When luzonite-type AlGa3As4 is calculated with r2SCAN, the density is 4.89 g cm⁻³ and the E_hull (compound itself excluded from the hull) is 2 meV per atom. We ran r2SCAN on monoclinic Al3ZnCu6 in P21/m and found that its density is 7.01 g cm⁻³, its E_hull (compound itself excluded from the hull) is 14 meV per atom, its E_coh per atom is 3.76 eV/atom and its DOS at EF is 0.25 per eV per atom. We ran r2SCAN+rVV10 on orthorhombic Pb2La5As in Pbam (spin polarisation off) and found that its density is 7.39 g cm⁻³, its E_coh per atom is 4.74 eV/atom and its DOS at EF is 0.961 per eV per atom. When trigonal Pd2TlSe3 in P-3m1 is calculated with r2SCAN+rVV10, the density is 8.04 g cm⁻³, the E_hull (compound itself excluded from the hull) is -49 meV per atom, the E_coh per atom is 3.67 eV/atom and the DOS at EF is 0.04 per eV per atom. Experiment gives Cs2Hg6S7 (P42nm) a density of 6.94 g/cm³ (tetragonal, calculated from X-ray cell). When Cs2Hg6S7 in P42nm is calculated with r2SCAN+rVV10, the density is 6.87 g cm⁻³, the E_hull (compound itself excluded from the hull) is 5 meV per atom and the E_coh per atom is 2.38 eV/atom. We ran r2SCAN+rVV10 on trigonal Sb2Se in P-3m1 and found that its density is 6.14 g cm⁻³, its E_hull (compound itself excluded from the hull) is 19 meV per atom, its E_coh per atom is 2.89 eV/atom and its DOS at EF is 0.04 per eV per atom. We ran r2SCAN on cubic Tc2TiPa in Fm-3m and found that its density is 11.34 g cm⁻³, its E_hull (compound itself excluded from the hull) is 107 meV per atom, its E_coh per atom is 6.26 eV/atom and its DOS at EF is 0.92 per eV per atom. When trigonal Bi2Ca2Te5 in P-3m1 is calculated with r2SCAN+rVV10, the density is 6.19 g cm⁻³, the E_hull (compound itself excluded from the hull) is 20 meV per atom and the E_coh per atom is 3.44 eV/atom. When monoclinic erbium nickelate in P21/c is calculated with r2SCAN+U, the density is 8.77 g cm⁻³ and the E_hull (compound itself excluded from the hull) is -20 meV per atom. When TaCd7Zn8Sn16Sb32 in P-4 is calculated with r2SCAN+rVV10, the density is 5.78 g cm⁻³, the E_hull (compound itself excluded from the hull) is 53 meV per atom, the E_coh per atom is 2.77 eV/atom and the DOS at EF is 0.16 per eV per atom. When triclinic RuCd3Hg8Te12 in P1 is calculated with r2SCAN+rVV10, the density is 7.28 g cm⁻³, the E_hull (compound itself excluded from the hull) is 105 meV per atom, the E_coh per atom is 2.11 eV/atom and the DOS at EF is 0.06 per eV per atom. When rhombohedral Zr2ScN2 in R-3m is calculated with r2SCAN, the density is 5.93 g cm⁻³, the E_hull (compound itself excluded from the hull) is 57 meV per atom, the E_coh per atom is 6.65 eV/atom and the DOS at EF is 0.46 per eV per atom. We ran r2SCANh on monoclinic Ga7Cu8SbO16 in C2/m and found that its density is 6.27 g cm⁻³ and its E_hull (compound itself excluded from the hull) is 90 meV per atom. We ran r2SCAN on tetragonal RhNi2Zr in P4/mmm and found that its density is 9.45 g cm⁻³, its E_hull (compound itself excluded from the hull) is -7 meV per atom, its E_coh per atom is 5.66 eV/atom and its DOS at EF is 0.64 per eV per atom. We ran r2SCAN+rVV10 on tetragonal NbHfN2 in P4/mmm and found that its density is 11.20 g cm⁻³, its E_hull (compound itself excluded from the hull) is 127 meV per atom, its E_coh per atom is 7.34 eV/atom and its DOS at EF is 0.42 per eV per atom. We ran r2SCAN on monoclinic Nb4PtSr23O32 in Pm and found that its density is 4.96 g cm⁻³ and its E_coh per atom is 5.66 eV/atom. When CdAlSbSe in Pmn21 is calculated with r2SCAN, the density is 4.89 g cm⁻³, the E_hull (compound itself excluded from the hull) is -23 meV per atom and the E_coh per atom is 2.98 eV/atom. When rhombohedral Y4BS3 in R-3m is calculated with r2SCAN+rVV10, the density is 4.64 g cm⁻³, the E_hull (compound itself excluded from the hull) is 117 meV per atom, the E_coh per atom is 5.92 eV/atom and the DOS at EF is 0.39 per eV per atom. When trigonal Pd3Mg2Sb in P-3m1 is calculated with r2SCAN, the density is 8.18 g cm⁻³, the E_hull (compound itself excluded from the hull) is 15 meV per atom, the E_coh per atom is 3.70 eV/atom and the DOS at EF is 0.34 per eV per atom. When orthorhombic RhY3 in Pnma is calculated with r2SCAN, the density is 5.63 g cm⁻³, the E_hull (compound itself excluded from the hull) is -7 meV per atom, the E_coh per atom is 4.97 eV/atom and the DOS at EF is 0.91 per eV per atom. When hexagonal InAcCa in P63/mmc is calculated with r2SCAN, the density is 6.03 g cm⁻³, the E_hull (compound itself excluded from the hull) is -48 meV per atom, the E_coh per atom is 3.17 eV/atom and the DOS at EF is 0.16 per eV per atom. Experimentally, MgH2 (P42/mnm) has a cohesive energy of 658.3 kJ/mol (298.15 K, atomisation enthalpy at 298 K). Experimentally, MgH2 (β, rutile, P42/mnm) has a density of 1.42 g/cm³ (from unit cell). We ran r2SCAN on MgH2 in Pbca and found that its density is 1.63 g cm⁻³, its E_hull (compound itself excluded from the hull) is 47 meV per atom and its E_coh per atom is 2.35 eV/atom. We ran r2SCAN on Fe8Si in I4/mmm and found that its density is 7.47 g cm⁻³, its E_hull (compound itself excluded from the hull) is 80 meV per atom, its E_coh per atom is 4.70 eV/atom and its DOS at EF is 0.58 per eV per atom. When Sc2Co3Ir in P63/mmc is calculated with r2SCAN, the density is 8.84 g cm⁻³, the E_hull (compound itself excluded from the hull) is 26 meV per atom, the E_coh per atom is 5.38 eV/atom and the DOS at EF is 0.49 per eV per atom. When cubic Sn8Pd16RhHf7 in Fm-3m is calculated with r2SCAN, the density is 11.91 g cm⁻³, the E_hull (compound itself excluded from the hull) is 96 meV per atom, the E_coh per atom is 5.09 eV/atom and the DOS at EF is 0.37 per eV per atom. When hexagonal Ag2P3O9 in P63/mcm is calculated with r2SCAN, the density is 4.07 g cm⁻³, the E_hull (compound itself excluded from the hull) is 3 meV per atom, the E_coh per atom is 4.73 eV/atom and the DOS at EF is 0.21 per eV per atom. We ran r2SCAN on double perovskite Ba2MgWO6 in Fm-3m and found that its density is 7.20 g cm⁻³, its E_hull (compound itself excluded from the hull) is -54 meV per atom and its E_coh per atom is 6.09 eV/atom. When rhombohedral BiLuBa2O6 in R-3 is calculated with r2SCAN, the density is 8.09 g cm⁻³, the E_hull (compound itself excluded from the hull) is -98 meV per atom and the E_coh per atom is 5.45 eV/atom. We ran r2SCAN on orthorhombic Hf3O3N2 in Cmcm and found that its density is 9.10 g cm⁻³, its E_hull (compound itself excluded from the hull) is 25 meV per atom and its E_coh per atom is 7.61 eV/atom. We ran r2SCAN on KGaTe2 in Fdd2 and found that its density is 4.12 g cm⁻³ and its E_coh per atom is 2.87 eV/atom. We ran r2SCAN on monoclinic In2Cu2Te3S in C2 and found that its density is 5.76 g cm⁻³, its E_hull (compound itself excluded from the hull) is 21 meV per atom and its E_coh per atom is 3.21 eV/atom. When monoclinic Sn16Cu47Co in Cm is calculated with r2SCAN, the density is 9.14 g cm⁻³, the E_hull (compound itself excluded from the hull) is 35 meV per atom, the E_coh per atom is 3.71 eV/atom and the DOS at EF is 0.27 per eV per atom.